α-aluminum oxide (space group R-3c), magnesium-on-aluminum substitution paired with a zinc-on-aluminum substitution, charge 0, spin 1, about C1 symmetry, nucleus: O with 3 Al at 1.86 to 1.95 Å and 1 Zn at 2.07 Å, 2.55 Å from the atom with the most spin
functional: HSE06
principal ¹⁷O hyperfine value (smallest in size): 1.28 MHz
principal ¹⁷O hyperfine value (middle in size): -4.68 MHz
principal ¹⁷O hyperfine value (largest in size): -36.3 MHz
core-polarization part of the isotropic ¹⁷O hyperfine coupling: 11.9 MHz

cubic yttria, bismuth-on-yttrium substitution, charge -1, spin 1/2, on the Y site with 6 O at a mean 2.28 Å, about C3 symmetry, nucleus: O with 3 Y at 2.20 to 2.30 Å and 1 Bi at 2.37 Å, 2.37 Å from the atom with the most spin, mean of 3 alike
functional: HSE06
remark: this charge is never the stable one
principal ¹⁷O hyperfine value (smallest in size): -15.2 MHz
principal ¹⁷O hyperfine value (middle in size): -15.4 MHz
principal ¹⁷O hyperfine value (largest in size): -35.8 MHz
core-polarization part of the isotropic ¹⁷O hyperfine coupling: 4.90 MHz

periclase (magnesium oxide), sodium-on-magnesium substitution, charge 0, spin 1/2, about Cs symmetry, nucleus: O with 6 Mg at 2.08 to 2.12 Å, 2.92 Å from the atom with the most spin
functional: HSE06
remark: HSE06, which gave the structure, may spread the hole too far; its structure isn't quite that of the measured centre
principal ¹⁷O hyperfine value (smallest in size): 3.69 MHz
principal ¹⁷O hyperfine value (middle in size): 3.74 MHz
principal ¹⁷O hyperfine value (largest in size): -10.4 MHz
core-polarization part of the isotropic ¹⁷O hyperfine coupling: 3.81 MHz

monoclinic zirconium dioxide, carbon-on-oxygen substitution paired with a tantalum-on-zirconium substitution, charge 0, spin 1/2, on the O site with 4 Zr at a mean 2.21 Å, about C1 symmetry, nucleus: O with 3 Zr at 2.15 to 2.28 Å and 1 Ta at 2.21 Å, 2.54 Å from the atom with the most spin
functional: HSE06
remark: this charge is never the stable one
principal ¹⁷O hyperfine value (smallest in size): -13.2 MHz
principal ¹⁷O hyperfine value (middle in size): -13.7 MHz
principal ¹⁷O hyperfine value (largest in size): -41.5 MHz
core-polarization part of the isotropic ¹⁷O hyperfine coupling: 7.25 MHz

polar orthorhombic hafnia (space group Pca21), magnesium-on-hafnium substitution paired with a tantalum-on-hafnium substitution, charge -2, spin 1/2, about C1 symmetry, nucleus: O with 2 Hf at 2.04 to 2.11 Å and 1 Ta at 2.13 Å, 2.13 Å from the atom with the most spin
functional: HSE06
remark: the electron may be partly the host's own
principal ¹⁷O hyperfine value (smallest in size): 1.04 MHz
principal ¹⁷O hyperfine value (middle in size): 2.02 MHz
principal ¹⁷O hyperfine value (largest in size): -9.26 MHz
core-polarization part of the isotropic ¹⁷O hyperfine coupling: 1.55 MHz

β-Ga2O3 (space group C2/m), In on Ga's site next to S on O's site, charge +1, spin 1/2, on the O site with 3 Ga at a mean 1.91 Å and the Ga site with 6 O at a mean 2.00 Å, about C1 symmetry, nucleus: O with 3 Ga at 1.88 to 2.06 Å and 1 In at 2.18 Å, 3.05 Å from the atom with the most spin
functional: HSE06
remark: this charge is never the stable one
principal ¹⁷O hyperfine value (smallest in size): -6.99 MHz
principal ¹⁷O hyperfine value (middle in size): -7.23 MHz
principal ¹⁷O hyperfine value (largest in size): -20.1 MHz
core-polarization part of the isotropic ¹⁷O hyperfine coupling: 3.40 MHz

HZO (HfZrO4) (space group Pc), nitrogen-on-oxygen substitution paired with a tantalum-on-hafnium substitution, polar orthorhombic phase, Hf and Zr in alternate (001) planes, charge -1, spin 1/2, on the O site with 2 Hf and 2 Zr at a mean 2.19 Å, about C1 symmetry, nucleus: O with 1 Ta at 2.07 Å, 1 Zr at 2.13 Å and 1 Hf at 2.15 Å, 2.07 Å from the atom with the most spin
functional: HSE06
principal ¹⁷O hyperfine value (smallest in size): -1.28 MHz
principal ¹⁷O hyperfine value (middle in size): 7.09 MHz
principal ¹⁷O hyperfine value (largest in size): 7.23 MHz
core-polarization part of the isotropic ¹⁷O hyperfine coupling: 0.32 MHz